Simulation summary

We ran r²SCAN on Ag2HgSiS4 [I-42m, #121] and found that its formation energy per atom is -0.42 eV atom⁻¹.
When Zr2PbC MAX phase is calculated with PBEsol, the formation energy per atom is -0.77 eV atom⁻¹.
When YWB4 [Pbam] is calculated with HSE06 (remark: doubtful: it includes the strain energy of another functional's geometry), the formation energy per atom is -0.65 eV atom⁻¹.
Experiment gives CuInSe2 (I-42d) a formation enthalpy of -200 kJ/mol. When CuInSe2 (copper indium diselenide) [I-42m, #121] is calculated with OFR2, the formation energy per atom is -0.41 eV atom⁻¹.
When CaPd2Au4 [I4/mmm] is calculated with r²SCAN, the formation energy per atom is -0.46 eV atom⁻¹.
We ran PBEsol on Mo2WPt12 [I4/m, #87] and found that its formation energy per atom is -0.29 eV atom⁻¹.
When TaMo6 [R-3, #148] is calculated with PET-OMat-S (machine-learned potential), the formation energy per atom is -0.06 eV atom⁻¹.
When ZnPS3 [R-3] is calculated with r2SCAN+D3(BJ), the formation energy per atom is -0.60 eV atom⁻¹.
When TaWReS6 [Cm, #8] is calculated with r²SCAN (remark: doubtful: it includes the strain energy of another functional's geometry), the formation energy per atom is -0.98 eV atom⁻¹.
When Te4O9 [R-3] is calculated with r²SCAN (remark: doubtful: it includes the strain energy of another functional's geometry), the formation energy per atom is -1.03 eV atom⁻¹.
We ran LDA on SrZn2AlSi [I4mm, #107] (remark: doubtful: it includes the strain energy of another functional's geometry) and found that its formation energy per atom is -0.32 eV atom⁻¹.
When Y3In3SeS5 [Cm] is calculated with PBEsol, the formation energy per atom is -1.40 eV atom⁻¹.